Calculated properties

Q: What does rev-vdW-DF2//r2SCAN+rVV10 give for the reaction Cl(surface) + 1/2 F2(g) → F(surface) + 1/2 Cl2(g) on Si0.5Ge0.5(100)-(2×1), with one Cl on each dimer atom, after replacing 1.6 Cl per nm² by F (1.23 nm² cell) (remark: r2SCAN+rVV10 missed its lab check on metals; one random arrangement of the alloy)?
A: The mean reaction energy (from zero up to this coverage) is -1.97 eV.

Q: What does RPBE//r2SCAN+rVV10 give for the reaction NH3(g) → N(surface) + 3/2 H2(g) on Al(110) slab, initially bare, with N surface coverage of 4.4 atoms per square nanometre (0.90 nm² cell) (remark: r2SCAN+rVV10 missed its lab check; a rebuilt layer, which a real surface needn't reach)?
A: The mean reaction energy (from zero up to this coverage) is -0.24 eV.

Task: estimate the RPBE//r2SCAN+rVV10 result for the reaction Cl(g) → Cl(surface) on initially unpassivated InP(110) with chlorine adsorbed to an areal density of 4.1 atoms/nm² (1.47 nm² cell) (remark: r2SCAN+rVV10 missed its lab check on metals; a rebuilt layer, which a real surface needn't reach).
Answer: mean reaction energy (from zero up to this coverage) -2.88 eV

Q: What does HSE06//r2SCAN+rVV10 give for the reaction H(surface) + 1/2 Cl2(g) → Cl(surface) + 1/2 H2(g) on Si(111) with top-site H termination (one H per top Si atom) and 2.6 Cl per nm² substituted for H (1.15 nm² cell) (remark: r2SCAN+rVV10 missed its lab check on metals)?
A: The mean reaction energy (from zero up to this coverage) is -1.64 eV.

Task: estimate the RPBE//r2SCAN+rVV10 result for the reaction HCl(g) → Cl(surface) + 1/2 H2(g) on initially unpassivated NiAl(110) with chlorine adsorbed to an areal density of 1.1 atoms/nm² (0.92 nm² cell) (remark: r2SCAN+rVV10 missed its lab check).
Answer: mean reaction energy (from zero up to this coverage) -0.50 eV

Task: estimate the r2SCAN+rVV10 result for the reaction O(surface) + 1/2 S2(g) → S(surface) + 1/2 O2(g) on rearranged form of bare monoclinic HfO2(001), after replacing 2.8 O per nm² by S (1.05 nm² cell) (remark: not checked against measurements).
Answer: mean reaction energy (from zero up to this coverage) 1.39 eV

Q: What does RPBE//r2SCAN+rVV10 give for the reaction HF(g) → HF(surface, split or whole) on initially bare anatase TiO2(101), after adsorbing 2.6 HF per nm² (1.16 nm² cell) (remark: not checked against measurements)?
A: The mean reaction energy (from zero up to this coverage) is -0.74 eV and the mean reaction energy (from 1.7 per nm² up to this coverage) is -0.76 eV.

Q: What does r2SCAN+rVV10 give for the reaction N(surface) + H2O(g) + 1/2 H2(g) → O(surface) + NH3(g) on initially bare TiN (100) (1.4 nm⁻² N → O) (0.71 nm² cell) (remark: not checked against measurements)?
A: The mean reaction energy (from zero up to this coverage) is -0.59 eV.

Q: What does r2SCAN+rVV10 give for the reaction 1/2 Br2(g) → Br(surface) on Au(100) slab, initially bare, with Br surface coverage of 0.7 atoms per square nanometre (1.34 nm² cell) (remark: this method missed its lab check)?
A: The mean reaction energy (from zero up to this coverage) is -1.54 eV.

Task: estimate the HSE06//r2SCAN+rVV10 result for the reaction OH(surface) + HF(g) → F(surface) + H2O(g) on hydroxylated α-Al2O3(0001), with 15.3 bridging OH per nm², after replacing 15.3 OH per nm² by F (1.37 nm² cell) (remark: not checked against measurements).
Answer: mean reaction energy (from zero up to this coverage) -0.49 eV and mean reaction energy (from 10.2 per nm² up to this coverage) -0.33 eV

Task: estimate the r2SCAN+rVV10 result for the reaction OH(surface) + HBr(g) → Br(surface) + H2O(g) on GaN(0001) with a mixed termination of 75% Ga–OH and 25% Ga–H2O, after Br replaces 5.7 × 10¹⁴ OH per cm² (1.05 nm² cell) (remark: not checked against measurements; a rebuilt layer, which a real surface needn't reach; the polar slab has an unscreened field; the starting surface has a lower form).
Answer: mean reaction energy (from zero up to this coverage) -0.53 eV and mean reaction energy (from 2.9 per nm² up to this coverage) -0.44 eV

Q: What does rev-vdW-DF2//r2SCAN+rVV10 give for the reaction O(surface) + Cl2(g) → 2 Cl(surface) + 1/2 O2(g) on formerly bare RuO2(110) after exchanging 0.9 O per nm² for Cl at 2 Cl per O (1.18 nm² cell) (remark: not checked against measurements)?
A: The mean reaction energy (from zero up to this coverage) is -1.62 eV.

Q: What does rev-vdW-DF2//r2SCAN+rVV10 give for the reaction Cl(g) → Cl(surface) on 1L MoS2, adsorbed chlorine at an areal density of 11.5 atoms/nm² (1.40 nm² cell) (remark: not checked against measurements; a rebuilt layer, which a real surface needn't reach)?
A: The mean reaction energy (from zero up to this coverage) is -1.41 eV.

Q: What does RPBE//r2SCAN+rVV10 give for the reaction 1/2 S2(g) → S(surface) on Ru(0001) slab, initially bare, with S surface coverage of 4.0 atoms per square nanometre (0.76 nm² cell) (remark: r2SCAN+rVV10 missed its lab check)?
A: The mean reaction energy (from zero up to this coverage) is -2.89 eV and the mean reaction energy (from 1.3 per nm² up to this coverage) is -2.88 eV.

Q: What does RPBE//r2SCAN+rVV10 give for the reaction OH(surface) + HBr(g) → Br(surface) + H2O(g) on hydroxylated wurtzite ZnO(0001), with 5.6 bridging OH per nm², after replacing 1.8 OH per nm² by Br (1.08 nm² cell) (remark: not checked against measurements; a rebuilt layer, which a real surface needn't reach; the polar slab has an unscreened field)?
A: The mean reaction energy (from zero up to this coverage) is -1.28 eV and the mean reaction energy (from 0.9 per nm² up to this coverage) is -1.23 eV.

Q: What does HSE06//r2SCAN+rVV10 give for the reaction O(surface) + 2 HF(g) → 2 F(surface) + H2O(g) on initially bare monoclinic ZrO2(-111), after replacing 3.0 O per nm² by 2 F each (1.33 nm² cell) (remark: not checked against measurements)?
A: The mean reaction energy (from zero up to this coverage) is -2.05 eV and the mean reaction energy (from 1.5 per nm² up to this coverage) is -1.87 eV.